Calculated properties

[binary-encounter-Bethe (BEB) theory on Hartree-Fock orbitals with an ωB97M-V threshold] gaseous W(C6H6)2, name: bis(benzene)tungsten (remark: not checked against measurements): electron-impact ionization rate coefficient (Maxwellian electrons, kT = 2 eV) = 6.9e-15 m³/s, electron-impact ionization rate coefficient (Maxwellian electrons, kT = 3 eV) = 2.6e-14 m³/s, electron-impact ionization rate coefficient (Maxwellian electrons, kT = 5 eV) = 9.3e-14 m³/s, electron-impact ionization rate coefficient (Maxwellian electrons, kT = 10 eV) = 3.2e-13 m³/s